DFT results

Compound  Symmetry  Theory  Volume [Å³ per atom]
triclinic PdSe₂Br₆  P-1, No. 2  rVV10  30.6
rhombohedral Na₃InI₆  R-3, No. 148  r²SCAN+D3(BJ)-ATM  36.9